First-principles data

formula; case; method; remark; Ga 1s binding energy shift without final-state effects, relative to the Ga average in the defect-free film [eV]; initial-state contribution to the Ga 1s binding energy shift, referenced to the same atom with no defect present [eV]
InGaZnO4 in a low-density amorphous state at 4.75 g/cm³; "Ga atom (bonded to 4 O; 3.42 Å from the defect) at an O vacancy (charge +2; the missing O was bonded to 1 In, 1 Ga and 1 Zn; nearest metals Ga at 2.1 Å, In at 2.5 Å, Zn at 2.5 Å, In at 3.3 Å and Ga at 3.4 Å)"; r2SCAN; "not checked against measurements; a learned potential made the glass; without the cell's charged background, about 0.2 eV higher per unit of positive charge; with the core hole its sign may differ"; -0.01; -0.08
amorphous Ga2O3; "Ga atom (bonded to 5 O; to 6 O without the defect; 2.90 Å from the defect) at interstitial H (charge -1; as a hydroxyl; nearest metals Ga at 2.6 Å, Ga at 2.6 Å, Ga at 2.8 Å, Ga at 2.8 Å and Ga at 2.9 Å)"; r2SCAN; "not checked against measurements; a learned potential made the glass; metals trap two of the electrons, and in HSE06 such forms are almost never as stable as charge +1; without the cell's charged background, about 0.2 eV higher per unit of positive charge; with the core hole its sign may differ"; -0.38; 0.10